Calculated properties

Crystal & Symmetry & Method & Remark & Excess enthalpy over a mechanical mixture of Imm2 Ir$_{3}$Co$_{4}$ and Imm2 Rh$_{3}$Co$_{4}$ [meV/atom] \\
\hline
Co$_{8}$Rh$_{5}$Ir & C2, #5 & HSE06 hybrid DFT & doubtful: it includes the strain energy of another functional's geometry & -4.484 \\
IrRh2Co4 & Imm2 & MACE-MPA-0 (machine-learned potential) & - & -2.748 \\